{"formula": "In6P5Sb", "sg": "P1", "xc": "PBEsol", "lattice constant a [Å]": 4.230, "lattice constant b [Å]": 8.479, "lattice constant c [Å]": 9.447}
{"formula": "Cu3Au-type MnPt3", "case": "(111) slab, 4.5 Å thick film", "xc": "r2SCAN", "spin polarisation near the Fermi level [%]": -6.78, "largest spin moment on one atom [μB]": 4.273}